Calculated properties

Calculations on orthorhombic OsB2 (Pmmn) with r²SCAN+rVV10 yield a formation energy from the elements of -0.2 eV atom⁻¹.

With r2SCAN meta-GGA, we obtain for PbCu26 (Fm-3m) a modulus of rigidity (G) of 40 GPa and a Young's modulus of 111 GPa.

Calculations on C on Ga's site in β-Ga2O3 (C2/m) with a hydrogen-like model (on r²SCAN's band mass) (remark: a hydrogen-like estimate) yield a donor ionisation energy EC − ED calculated with HSE06 of 0.03 eV and an ionisation energy of the defect's deepest level with respect to the nearer band edge (HSE06) of 0.03 eV.

With r2SCAN meta-GGA, we obtain for the Mg2CeSi2 (001) surface (P4/mmm) a γ_surf of 1.2 J/m2.